Y2GeSiO7 [#6] (-2% biaxial strain parallel to (001)) was studied in HSE06@PBE, where its calculated band gap equals 6.00 eV.
SnSiO4 [#65] (+1.5% biaxial strain in (010), no Poisson relaxation) was studied in DFT-PBE, where its hole mass (harmonic mean over directions) equals 1.428 m_e.
Bi2RuFeO6 [R3] (+4.5% shear strain between [1-100] and [0001]) was studied in DFT-PBEsol, where its net magnetic moment equals 0.39 μB/atom.
Within PBE+U, Ba2Mg2FeF10 [C2/m] is found to have a largest spin moment on one atom of 3.780 μB.
InBPAs [#115] was studied in DFT-PBE, where its density equals 4.959 g/cm³, its mean distance to the nearest neighbour equals 2.273 Å, its lattice constant a equals 3.698 Å, its lattice constant c equals 11.34 Å and its mean distance from the B site to its 4 nearest neighbours equals 2.145 Å.
Cs2TiF6 [P-3m1] (-2.4% uniaxial strain along [1-100]) was studied in DFT-PBEsol, where its energy relative to the unstrained cell equals 1.374 meV/atom and its uniaxial stress, positive in tension equals -0.824 GPa.
Within PET-OMat-S (machine-learned potential), Hf2Ti2CrC5 [#166] is found to have a formation energy of -0.66 eV/atom.
δ′-NbN [P63/mmc] was studied in rVV10 (remark: without LO-TO splitting), where its highest zone-center phonon frequency equals 627 cm-1.
A nanosheet of MoSnS4 (in the unit cell of VSnS4) was studied in BLYP, where its work function equals 5.50 eV.
Ta5Nb [#10] (uniaxial strain ε = -1.2% along [001]) was studied in revPBE (remark: doubtful: it includes the strain energy of another functional's geometry), where its energy relative to the unstrained cell equals 5.827 meV/atom.
NiCdO4 [#74] (at 3 GPa) was studied in DFT-PBEsol, where its volume equals 13.4 Å³/atom.
Ga4Al4As7Sb [#6] (uniaxial strain ε = -1% along [001]) was studied in PBE+D4, where its hole mass (harmonic mean over directions) equals 0.148 m_e.
Within DFT-PBE, BeAu2 [#139] is found to have a volume of 14.6 Å³/atom.
scandium orthoaluminate [#146] (R3-ordered, unlike-pair fraction 62%) was studied in MACE-MPA-0 (machine-learned potential), where its shear modulus (Hill average) equals 96.25 GPa, its Young's modulus (Hill average) equals 247.3 GPa, its highest zone-centre vibration of the computed cell equals 721.8 cm⁻¹, its energy relative to the R32 order with 75% unlike pairs equals -2.975 meV/atom, its Poisson's ratio (Hill average) equals 0.285 and its longitudinal speed of sound in a polycrystal equals 9.081 km/s. Experiment gives ScAlO3 (perovskite, Pnma) a shear modulus of 140 GPa (isotropic aggregate) and a longitudinal speed of sound of 10.08 km/s (isotropic aggregate value).
AgW2O6 [#225] was studied in DFT-PBEsol, where its density equals 8.316 g/cm³, its mean distance to the nearest neighbour equals 2.014 Å, its lattice constant a equals 7.700 Å and its mean distance from the Ag site to its 12 nearest neighbours equals 2.722 Å.
Within DFT (LDA), SrAs2O6 [#162] (at 2 GPa) is found to have a change in volume of -1.574 %.
Within PBE+D3(BJ), Bi7AsSe4 [P3m1] (+3% shear strain between [1-100] and [0001]) (remark: doubtful) is found to have an energy relative to the unstrained cell of 0.950 meV/atom.
aluminium tantalate [#65] (at 9 GPa) was studied in DFT-PBEsol, where its lattice constant a equals 6.316 Å, its lattice constant b equals 6.402 Å, its lattice constant c equals 2.961 Å, its density equals 7.542 g/cm³, its mean distance to the nearest neighbour equals 1.911 Å and its shortest distance from O to its first shell of neighbours equals 1.898 Å. Experiment gives AlTaO4 (alumotantite, Pbcn) at ambient pressure a density of 7.47 g/cm³.
Na4Mn4PAs3 [#99] was studied in DFT-PBE, where its largest spin moment on one atom equals 3.276 μB.
2H-ScCuO2 [P63/mmc] was studied in DFT-PBEsol, where its static dielectric constant equals 13.6.
Within DFT-PBEsol, CdZn3S4 [#215] (in the unit cell of CdZn3Se4) is found to have a mean distance to the nearest neighbour of 2.471 Å and a mean distance from the S site to its 4 nearest neighbours of 2.489 Å.
Ti3SnS8 [#115] was studied in DFT-HSE06, where its calculated band gap equals 0.34 eV.
Within LAK, Nb2BO [#166] is found to have a density of states within about 0.2 eV of the Fermi level of 0.262 states/eV per atom and a mean Fermi velocity of 7.716 10⁵ m/s.
InGa5N6 [#146] was studied in DFT-PBE, where its volume equals 12.4 Å³/atom.
MgTe3 [P-421m] (-3% biaxial strain in the (001) plane, other dimensions held) was studied in DFT-PBE, where its calculated smallest direct gap equals 0.626 eV.
Within DFT-PBEsol, HfZr2N3 [#63] is found to have a lattice constant a of 4.534 Å, a lattice constant b of 13.60 Å, a lattice constant c of 4.535 Å, a density of 9.574 g/cm³ and a mean distance to the nearest neighbour of 2.246 Å.
B2NP [#25] was studied in rev-vdW-DF2, where its lattice constant a equals 2.832 Å, its lattice constant b equals 7.007 Å, its lattice constant c equals 5.052 Å, its density equals 2.206 g/cm³, its mean distance to the nearest neighbour equals 1.564 Å and its shortest distance from B to its first shell of neighbours equals 1.459 Å.
ZrVN2 [#25] (in the unit cell of NbVN2) was studied in DFT-r2SCAN, where its calculated band gap equals 0.00 eV.
Within non-SCC DFTB+LJ (tight binding), a nanosheet of molybdenum(IV) sulfide (+4.5% in-plane biaxial strain) is found to have a hole mass (harmonic mean over directions) of 0.555 m_e, an energy relative to the unstrained cell of 83.13 meV/atom and a mean in-plane stress, positive in tension of 9.023 N/m.
Within DFT-PBE, a sheet of GeSnI4 (remark: doubtful) is found to have a hole mass (harmonic mean over directions) of 1.181 m_e.
Within HSE06@PBE, a sheet of WSSe (+0.8% biaxial strain in its plane) is found to have a calculated smallest direct gap of 2.098 eV.
TiMo2Al [Fm-3m] was studied in MACE-MPA-0 (machine-learned potential), where its volume equals 15.3 Å³/atom.